- the reaction BNB* → BN* + B* on Ir(111): rev-vdW-DF2 (remark: this method missed its lab check) activation energy (E$_a$) relative to the adsorbed reactant state 1.63 eV
- reaction Al(N(CH3)2)2(acac)* → Al(N(CH3)2)(acac)* + N(CH3)2* on Al-terminated RuAl(100), acac: acetylacetonate: optB88-vdW//rev-vdW-DF2 (remark: the same calculation in rev-vdW-DF2 missed its lab check; the program warned about an electronic state) activation energy (E$_a$) relative to the adsorbed reactant state 0.31 eV, E$_a$,app (from the gas-phase reactant) -3.30 eV
- reaction Rh(chd)* → Rh(cyclo[CH2CHCHCHCHCH])* + H* on Rh(111), chd: 1,3-cyclohexadiene: rev-vdW-DF2 (remark: this method missed its lab check) activation energy (E$_a$) relative to the adsorbed reactant state 0.58 eV
- surface reaction cyclo[C(C)CCHCHCH](a) → CCHCHCHCC(a) on the Ru(0001) facet: optB88-vdW//rev-vdW-DF2 (remark: the same calculation in rev-vdW-DF2 missed its lab check) activation energy (E$_a$) relative to the adsorbed reactant state 0.69 eV
- surface reaction COOH_ads → COH_ads + O_ads on single-crystal Cu(111): rev-vdW-DF2 (remark: this method missed its lab check; probably too high; only an estimate, as no saddle converged) activation energy (E$_a$) relative to the adsorbed reactant state 2.15 eV
- SiF$_2$I(ads) → SiF$_2$(ads) + I(ads) on Si-terminated CoSi$_2$(111): rev-vdW-DF2 (remark: this method missed its lab check) activation energy (E$_a$) relative to the adsorbed reactant state 0.05 eV
- the reaction Mo(PF3)* → Mo* + PF3* on Si-terminated tetragonal MoSi2(112): RPBE//rev-vdW-DF2 (remark: the top lies below the separated reactants or products) activation energy (E$_a$) relative to the adsorbed reactant state 1.25 eV
- Al(CH$_3$)$_3$* fragmentation step giving Al(CH$_3$)$_2$* + CH$_3$* on an Mo(111) slab: optB88-vdW//rev-vdW-DF2 (remark: the same calculation in rev-vdW-DF2 missed its lab check) activation energy (E$_a$) relative to the adsorbed reactant state 0.47 eV, E$_a$,app (from the gas-phase reactant) -2.47 eV
- the reaction Al(N(CH3)2)(C2H5)2* → Al(C2H5)2* + N(CH3)2* on Al-terminated Al3Ti(110): optB88-vdW//rev-vdW-DF2 (remark: the same calculation in rev-vdW-DF2 missed its lab check) activation energy (E$_a$) relative to the adsorbed reactant state 1.02 eV, E$_a$,app (from the gas-phase reactant) -0.88 eV
- reaction SiHOC(CH3)(CHC(CH3)(O))* → acac* + SiH* on Ni/Si-terminated NiSi(010) (axes b < a < c), acac: acetylacetonate: r2SCAN+rVV10//rev-vdW-DF2 (remark: the same calculation in rev-vdW-DF2 missed its lab check) activation energy (E$_a$) relative to the adsorbed reactant state 0.07 eV
- CH$_2$CHCHC_ad → CHCHCHC_ad + H_ad on Al-terminated γ-TiAl (110): r2SCAN+rVV10//rev-vdW-DF2 (remark: the same calculation in rev-vdW-DF2 missed its lab check; the slab's lower magnetic state isn't used) activation energy (E$_a$) relative to the adsorbed reactant state 0.62 eV
- HN(CH$_3$)$_2$* dissociation to N(CH$_3$)$_2$* + H* on the Al$_3$Sc(111) surface exposing both Al and Sc: r2SCAN+rVV10//rev-vdW-DF2 (remark: the same calculation in rev-vdW-DF2 missed its lab check) activation energy (E$_a$) relative to the adsorbed reactant state 1.19 eV, E$_a$,app (from the gas-phase reactant) -0.04 eV
- NH$_3$(a) → NH$_2$(a) + H(a) step on the C49-TiSi$_2$(021) slab terminated by Si (bulk cell with a < c < b): RPBE//rev-vdW-DF2 activation energy (E$_a$) relative to the adsorbed reactant state 0.72 eV, E$_a$,app (from the gas-phase reactant) 0.43 eV
- reaction Zr(CH3NCH2)(N(CH3)2)2(Cp)* → Zr(N(CH3)2)2(Cp)* + CH3NCH2* on Si-terminated ZrSi2(021) (axes c < a < b): r2SCAN+rVV10//rev-vdW-DF2 (remark: the same calculation in rev-vdW-DF2 missed its lab check) activation energy (E$_a$) relative to the adsorbed reactant state 1.17 eV
- dissociation of adsorbed Si$_3$H$_8$ to adsorbed SiH$_3$SiH$_2$ and SiH$_3$ on Sc/Si-terminated ScSi(010) (c < a < b setting): r2SCAN+rVV10//rev-vdW-DF2 (remark: the same calculation in rev-vdW-DF2 missed its lab check; it probably has a faster way to split) activation energy (E$_a$) relative to the adsorbed reactant state 0.16 eV, E$_a$,app (from the gas-phase reactant) -2.20 eV
- Mo(HI)N* → MoN* + HI* on the Mo/N-terminated β-Mo$_2$N(001) surface: r2SCAN+rVV10//rev-vdW-DF2 (remark: the same calculation in rev-vdW-DF2 missed its lab check) activation energy (E$_a$) relative to the adsorbed reactant state 0.42 eV